crystal  system  theory  remark  result
amorphous HfO2 on amorphous Al2O3  O atom (bonded to 3 Al at 1.84 to 1.92 Å and 1 Hf at 2.53 Å; 1.3 Å into the amorphous Al2O3 from the interface) in a stack  r²SCAN ΔSCF on HSE06 geometries  atoms' shifts narrowly missed their lab check; one small model of the interface; the band offset between the layers probably has the wrong sign  O 1s CLS vs. mean BE inside a-HfO2 0.86 eV
first intermediate in the aqueous cleavage of the Si-C bond of SiF3-CH3 (a cluster model of a low-k organosilicate) by NH2O⁻  3 further explicit waters, etchant at 1 mol/L, associative path; at this point: adduct  ωB97M-V/SMD//B3LYP-D4  -  Si–C(leaving group) Wiberg bond index 0.77; charge of the central Si in Knizia's intrinsic atomic orbital scheme 1.90 e; charge of the departing C atom in the intrinsic atomic orbital basis -0.94 e; Si-O Wiberg bond order (new bond) 0.73
dissociative electron capture by gaseous TiCl3(OSiH3) to give TiCl2(OSiH3) + Cl⁻  -  B2GP-PLYP-D3(BJ)//ωB97X-D3(BJ)  not checked against measurements  thermodynamic threshold (T = 0 K) 0.60 eV
a-GeO2  reaction Ge-O + H2O → Ge-OH + H-O of one molecule with one Ge-O bond, at one 1.77 Å bond picked for a low transition state and for a low product, with the attacked Ge bonded to 4 O, and the leaving O to 2 Ge at an angle of 114° to the bond  r²SCAN+rVV10  not checked against measurements; a learned potential made the glass  reactant complex energy with respect to the isolated molecule and the empty glass -0.67 eV
ligand detachment from adsorbed Rh(cyclo[C(CHCH3)CHCHCHCH])(cod) to form Rh(cod)* and cyclo[C(CHCH3)CHCHCHCH]* on Rh(111)  cod: 1,5-cyclooctadiene  rev-vdW-DF2  this method missed its lab check  barrier height from the adsorbed reactant to the transition state 0.05 eV
clean Ru(0001) surface  reaction [C4H9S]* + Hf(OtBu)4 → OtBu* + [C4H9S]Hf(OtBu)3 (Hf(OtBu)4 = tetrakis(tert-butoxo)hafnium) at a full inhibitor layer of butanethiol (bound by BuSH → C4H9S* + ½ H2; 5.7 per nm²), less one molecule per cell,, 1.57 nm² cell, gas at 10 Pa  transition-state theory on rev-vdW-DF2//r²SCAN+rVV10  not checked against measurements; a surface atom is drawn up, over an unknown barrier; an inhibitor lifts off the surface, over an unknown barrier; from a constrained structure, not a true saddle; the final products' energy is unknown; with estimated vibrations  common logarithm of the net per-site reaction rate in s⁻¹ at 150 °C, competition from other reactions ignored -77.7; common logarithm of the net per-site reaction rate in s⁻¹ at 250 °C, competition from other reactions ignored -63.9; common logarithm of the net per-site reaction rate in s⁻¹ at 350 °C, competition from other reactions ignored -54.5
OH-terminated α-cristobalite SiO2(101) bearing 4.9 single Si–OH groups per square nanometer  C atom (in a molecule with no bond to the surface; bonded to 3 H and N; one of 4 alike) of intact adsorbed SiMe2(NMe2)2, coverage 0.61 per nm²  r²SCAN ΔSCF on r²SCAN+rVV10 geometries  not checked against measurements  C 1s CLS (ref.: C bonded to 3 H and 1 N in BDMADMS gas) 0.05 eV; initial-state contribution to the C 1s core-level shift relative to C bonded to 3 H and N in gas-phase SiMe2(NMe2)2 0.65 eV; final-state screening contribution to the C 1s core-level shift vs C bound to 3 H and one N in gaseous bis(dimethylamino)dimethylsilane -0.60 eV
substrate-free ZrO2 film with a thickness of 4 cation layers, cut parallel to the (001) plane of the polar Pca21 crystal  polar axis c, 1×2 cell, with 1 × (O²⁻ added on the positive face and O²⁻ taken off on the negative face) per 53 Å² cell  HSE06 on r²SCAN+rVV10 geometries  not checked against measurements  parent bulk phase energy with the monoclinic (P21/c) bulk set to zero 62.7 meV per cation
Si(100)-2×1 surface saturated with H–Si–Si–OH dimers, all oriented the same way within a row  surface Si atom (bonded to H and 3 Si; 2.9 Å below the adsorbate-free surface's top heavy atom) beside reacted H2O2 (split into 2 × OH (on Si)), coverage 0.85 per nm²  r²SCAN+rVV10  other products may be lower  interatomic distance between bonded Si and H atoms 1.47 angstrom; d_min(Si–Si) 2.33 angstrom; longest Si–Si bond 2.34 angstrom
clean W(110) surface  Cl atom (bonded to 3 W of the surface) of the adsorbed product of the step HfCl4 → HfCl3* + Cl*, coverage 0.88 per nm²  r²SCAN on r²SCAN+rVV10 geometries  the product may have lower forms  Bader effective charge of chlorine in the ground state -0.64 e; Bader charge on core-ionised Cl, counting the hole's positive charge -0.13 e; ΔN_Bader of the adsorbate (core-hole state minus ground state, overestimates charge transfer) 0.54
gas-phase ligand exchange MoH2Cp2 + Al(C2H5)3 → MoH(C2H5)Cp2 + AlH(C2H5)2  -  ωB97X-D3(BJ)  -  entropy change of the reaction at 298 K and 1 bar -6.3 J/(mol K); ZPE correction to ΔH_rxn 1.7 kJ mol⁻¹
substitutional Al on the Hf site paired with one oxygen vacancy at the head-to-tail 90° (011) domain wall in Pca2₁ Hf0.5Zr0.5O2  a twin that exchanges b and c, by the operation (a,c,b), cations ordered in planes that alternate along a, charge +1, defect at (0, 0, 0) and (0.25, -0.25, -0.25) of the non-polar parent's cell, 3-fold O site, one defect per 75 Å² of wall  HSE06 on r²SCAN+rVV10 geometries  not checked against measurements; the periodic cell distorts the wall's potential step; the wall slides freely from some places; uncorrected for its images' field, which can attract the wall  defect-to-DW binding energy (positive means attraction) 0.805 eV
low-density amorphous structure of InGaZnO4 at 5.24 grams per cubic centimetre  O atom (neighbours Zn at 1.81 Å (which has 3 O), Ga at 1.84 Å (4 O), In at 2.07 Å (4 O); 2.31 Å from the defect) at an O vacancy (charge +2; the missing O was bonded to 2 In and 2 Zn; nearest metals In at 2.4 Å, Zn at 2.4 Å, Zn at 2.5 Å, In at 2.7 Å and Ga at 3.4 Å)  LAK ΔSCF on r²SCAN geometries  not checked against measurements; a learned potential made the glass; without the cell's charged background, about 0.2 eV higher per unit of positive charge  oxygen 1s core-level binding energy minus its mean value in the film without defects 0.94 eV
dissociative attachment process e + YH2(OH) → H + YH(OH)⁻ in the gas phase  -  ωB97M-V//ωB97X-D3(BJ)  not checked against measurements  thermodynamic threshold (T = 0 K) 2.32 eV
the coincidence interface of B20 CoSi(001) with Ti(0001)  matched at 6:15 surface cells, rotated by 0°, Ti strained by 3.4% and -0.5%  r²SCAN+rVV10  the same calculation in r2SCAN missed its lab check; an idealized interface; the partner is strained, as a thick film wouldn't be; the partner has distorted; the interface was relaxed in a higher electronic state; its electronic or magnetic state is unsure  work of adhesion 4.40 J m-2
the first transition state in the aqueous cleavage of the Si-Si bond of Si(SiH3)(OH)2-SiH3 (a cluster model of silicon) by two HF  3 further explicit waters, etchant at 1 mol/L, its parts already together, associative path; at this point: Si-F forms and 3 H transfers  B3LYP-D4/C-PCM  -  r(Si–Si_leaving) 2.349 angstrom; unsigned wavenumber of the imaginary mode 80 cm-1; forming Si–F bond distance 2.191 angstrom; entering group–reaction centre–leaving group angle 79 deg